DFT results

With HSEsol, we obtain for the rhombohedral CdIn4SSb4 (11-20) surface (R3m, rhombohedral) (9.1 Å thick film) a CBM depth below vacuum of 3.70 eV.